formula & space group & theory & remark & enthalpy of formation [eV/atom] \\
\hline
Ca8N4Se & No. 216 & r2SCAN+D3(BJ)-ATM & - & -1.10 \\
W2TaVC2 & No. 8 & MS-PBEl & - & -0.17 \\
LaRuIrB2 & I-4m2 & mBEEF & - & -0.60 \\
CsNa2Au3Bi2 & R-3m & DFT (PBEsol) & doubtful: it relaxed to a cell whose proportions differ from the given one's by over 8% & -0.30 \\